DFT results

According to r2SCAN+rVV10, monoclinic ordered BaTe0.2S0.8 [No. 12] (temp. 300 K) has a median free path (heat carriers) of 51 nm, a median speed (heat carriers) of 1.9 km/s and a median lifetime (heat carriers) of 23 ps.